DFT results

compound	symmetry	functional	formation energy [eV per atom]
AgMn2F6	R3	r²SCAN+U	-2.46